1. TiVO3 in R3c, (10-14) surface: r2SCAN+U surface energy σ 1.65 J/m²
2. CsCl-type MgAg (211) surface: DFT (r2SCAN) surface energy σ 1.07 J/m²
3. LiIn2Ga4 (110) surface in #69: DFT (r2SCAN) surface energy σ 0.60 J/m²
4. ScGaAl2O6 (112) surface in #33: DFT (r2SCAN) surface energy σ 1.48 J/m²